First-principles data

According to DFT (PBEsol), the densely packed step exposing a triangular microfacet (step B) on the (111) facet of cobalt [Fm-3m] (unreconstructed, one layer high, from the vicinal (221) surface with terraces 7.1 Å wide, for the Co atom with 7 neighbours within 2.94 Å) has an outward relaxation perpendicular to the vicinal surface relative to the bulk-terminated position of -0.11 Å, an average change from bulk in the lengths of bonds to neighboring atoms of -2.1 %, a centre of gravity of the occupied d states referenced to the Fermi energy of -2.00 eV and an atomic magnetic moment of 1.79 μ_B. According to DFT (PBEsol), the densely packed B-step with triangular microfacets on the Ti termination of the (111) surface of titanium nitride [Fm-3m] (unreconstructed, one layer high, from the vicinal (332) surface with terraces 13.8 Å wide, second lowest-energy edge termination in PBEsol at midway chemical potentials, whose least coordinated atom is Ti with 2 neighbours, with 0.33 fewer N atoms per period than the crystal and its terraces would have, mean over the Ti atoms with 3 neighbours within 2.53 Å) has an outward relaxation perpendicular to the vicinal surface relative to the bulk-terminated position of -0.07 Å, an average change from bulk in the lengths of bonds to neighboring atoms of -3.3 % and a centre of gravity of the occupied d states referenced to the Fermi energy of -2.41 eV. At the DFT (PBEsol) level, a kink in the A step (close-packed, with a square microfacet) on the (111) surface of Al [Fm-3m] (unreconstructed, from the vicinal (15 13 23) surface with kinks 12.8 Å apart and terraces 9.3 Å wide, mean over the Al atoms with 9 neighbours within 3.41 Å) shows an outward relaxation perpendicular to the vicinal surface relative to the bulk-terminated position of 0.01 Å and an average change from bulk in the lengths of bonds to neighboring atoms of -0.4 %.